## BiAlTeO6 (space group P-31c, #163)
a fit to the RPA's screening (on r2SCAN's bands) results
inverse screening length: 1.37 Å⁻¹

## Y2MoO6 (space group P2/c)
a fit to the RPA's screening (on r2SCAN's bands) results
inverse screening length: 1.43 Å⁻¹

## ordered In0.125Ga0.875As (space group F-43m, #216)
a fit to the RPA's screening (on r2SCAN's bands) results
inverse screening length: 1.20 Å⁻¹

## KCuZrS3 (space group Cmcm, #63)
a fit to the RPA's screening (on r2SCAN's bands) results
inverse screening length: 1.26 Å⁻¹

## CuInAl4S8 (space group R3m, #160)
a fit to the RPA's screening (on r2SCAN's bands) results
inverse screening length: 1.29 Å⁻¹

## CdAlSbS (space group Cc, #9)
a fit to the RPA's screening (on r2SCAN's bands) results
inverse screening length: 1.17 Å⁻¹

## BaGa2SiS6 (space group P1, #1)
a fit to the RPA's screening (on r2SCAN's bands) results
inverse screening length: 1.27 Å⁻¹

## ZnPtF6 (space group R-3, #148)
a fit to the RPA's screening (on r2SCAN's bands) results
inverse screening length: 1.40 Å⁻¹

## ScInTe3 (space group Cmc21)
a fit to the RPA's screening (on r2SCAN's bands) results
inverse screening length: 1.15 Å⁻¹

## Ag2MgSiTe4 (space group I-42m, #121)
a fit to the RPA's screening (on r2SCAN's bands) results
inverse screening length: 1.14 Å⁻¹

## ZnGa4As4S (space group R3m, #160)
a fit to the RPA's screening (on r2SCAN's bands) results
inverse screening length: 1.20 Å⁻¹

## Cu2MgSiTe4 (space group I-42m, #121)
a fit to the RPA's screening (on r2SCAN's bands) results
inverse screening length: 1.17 Å⁻¹

## wurtz-kesterite Ag2ZnSiS4
a fit to the RPA's screening (on r2SCAN's bands) results
inverse screening length: 1.29 Å⁻¹

## ordered Ga1.75Al0.25O3 (space group P-1, #2)
a fit to the RPA's screening (on r2SCAN's bands) results
inverse screening length: 1.45 Å⁻¹

## Ge2TeS2 (space group Cc, #9)
a fit to the RPA's screening (on r2SCAN's bands) results
inverse screening length: 1.09 Å⁻¹

## GaAs
a fit to the RPA's screening (on r2SCAN's bands) results
inverse screening length: 1.20 Å⁻¹

## ordered BeTe0.75Se0.25 (space group P-4m2, #115)
a fit to the RPA's screening (on r2SCAN's bands) results
inverse screening length: 1.23 Å⁻¹

## ordered AgIn0.5Ga0.5Te2 (space group I-4, #82)
a fit to the RPA's screening (on r2SCAN's bands) results
inverse screening length: 1.15 Å⁻¹

## Ag2ZnSiO4 (space group Pc)
a fit to the RPA's screening (on r2SCAN's bands) results
inverse screening length: 1.41 Å⁻¹

## MgB4 (space group Pnma, #62)
a fit to the RPA's screening (on r2SCAN's bands) results
inverse screening length: 1.37 Å⁻¹

## Ba2SrO3 (space group Immm)
a fit to the RPA's screening (on r2SCAN's bands) results
inverse screening length: 1.36 Å⁻¹

## Sc2O2S (space group P63/mmc, #194)
a fit to the RPA's screening (on r2SCAN's bands) results
inverse screening length: 1.43 Å⁻¹

## AgCuAl2Te4 (space group I-4, #82)
a fit to the RPA's screening (on r2SCAN's bands) results
inverse screening length: 1.17 Å⁻¹

## Cu8SiS6 (space group Pmn21)
a fit to the RPA's screening (on r2SCAN's bands) results
inverse screening length: 1.35 Å⁻¹